At the HSE12s level, ordered Ba$_{0.5}$Ca$_{0.5}$Ag$_2$Sn$_2$ (Cmmm, orthorhombic) shows a calculated E$_g$ of 0.00 eV.
According to r2SCAN+rVV10, OsAlCl$_6$ (R$\bar{3}$m, rhombohedral) (remark: not the ground state; doubtful: the run may have ended in a false, metastable or unconverged electronic or spin state) has a calculated E$_g$ of 0.00 eV.
At the HSE06 level, Ba2Al3GaSe8 (Pm) shows a calculated E$_g$ of 3.63 eV.
At the r2SCAN level, FeGa2S4 (P-42m) (remark: not the ground state) shows a calculated E$_g$ of 0.33 eV.
According to HSE06, Ti$_4$ZnInN$_2$ (P$\bar{6}$m2, hexagonal) (-2% uniaxial strain along [1-100]) has a calculated E$_g$ of 0.00 eV.
According to HSE06, Mg$_4$IrPdIn$_2$ (P$\bar{6}$m2, hexagonal) (on the lattice of Mg4IrNiIn2) has a calculated E$_g$ of 0.00 eV.
At the HSE06 level, Ti$_3$Pt$_3$Ge$_2$Pb (I$\bar{4}$m2, tetragonal) shows a calculated E$_g$ of 1.29 eV.
According to TASK, ordered ZnSn$_{0.5}$Si$_{0.5}$AsP (P1, triclinic) has a calculated E$_g$ of 1.71 eV.
According to B3PW91, MgHg$_2$S$_3$ (Cc, monoclinic) (+1.2% uniaxial strain along [010]) has a calculated E$_g$ of 1.88 eV.
At the HSE06 level, Na$_2$GeN$_2$ (I4/mmm, tetragonal) (+1.5% biaxial strain in the (100) plane, other dimensions held) shows a calculated E$_g$ of 1.40 eV.
According to HSE06, TiMoGe$_4$ (F222, orthorhombic) has a calculated E$_g$ of 0.00 eV.
At the M06 level, CsScTe$_2$ (R$\bar{3}$m, rhombohedral) shows a calculated E$_g$ of 2.19 eV.